Task: estimate the PBEsol on HSE06 geometries result for Y on Al's site next to interstitial N in wurtzite AlN (P63mc) (charge 0, spin 1/2, about Cs symmetry, nucleus: N with 1 N at 1.34 Å, 2 Al at 1.79 to 1.91 Å and 1 Y at 2.29 Å, part of the defect and with the most spin, mean of 2 alike).
Answer: ¹⁴N isotropic hyperfine coupling constant 7.47 MHz, dipolar hyperfine coupling T of ¹⁴N (A∥ = A$_{iso}$ + 2T) 18.8 MHz, ¹⁴N quadrupole coupling constant e²qQ/h -3.88 MHz and net unpaired spin inside the atomic Voronoi polyhedron 0.363 electrons